Computed values

| compound | symmetry | method | lowest optical phonon at the zone centre (negative if imaginary) [cm⁻¹] |
|---|---|---|---|
| RhNiAl2 | #8 | MACE-MPA-0 (machine-learned potential) | 127.5 |
| CoNi2Pd | #166 | r²SCAN | 77.82 |
| TaNbCTe2 | C2/m | rVV10 | 73.50 |
| TiMoSi2 | #12 | GGA-PBEsol | -86.03 |